dissociation of adsorbed HCHO into adsorbed HCO and H on Ru(0001) at an EtCp precoverage of 1.9 nm⁻², 1.59 nm² cell by optB88-vdW//rev-vdW-DF2 (remark: the same calculation in rev-vdW-DF2 missed its lab check on clean surfaces' barriers; the clean surface's cell may differ in width) => energy of the transition state less that on the clean surface, both relative to the gas -0.07 eV
reaction Ir(MeCp)(chd)* → Ir(MeCp)* + chd* on Ir(211) precovered with 1.6 (MeCp) per nm², 1.82 nm² cell, chd: 1,3-cyclohexadiene by r2SCAN+rVV10//rev-vdW-DF2 (remark: the same calculation in rev-vdW-DF2 missed its lab check on clean surfaces' barriers; the clean surface's value is doubtful) => energy of the transition state less that on the clean surface, both relative to the gas 2.58 eV
reaction MoCp(CO)2(NO)* → MoCp(CO)(NO)* + CO* on Mo(321) precovered with 10.8 NH per nm², 1.67 nm² cell by rev-vdW-DF2 (remark: this method missed its lab check on clean surfaces' barriers; the saddle has no imaginary mode on a rigid slab; an earlier saddle may be higher; it binds differently on the clean surface; the top lies below the separated reactants or products) => energy of the transition state less that on the clean surface, both relative to the gas 4.06 eV
reaction Rh(EtCp)(cod)* → Rh(EtCp)* + cod* on Rh(111) precovered with 1.3 (EtCp) per nm², 1.57 nm² cell, cod: 1,5-cyclooctadiene by RPBE//rev-vdW-DF2 (remark: DFT didn't follow the whole path; the clean surface's value is doubtful) => energy of the transition state less that on the clean surface, both relative to the gas 0.34 eV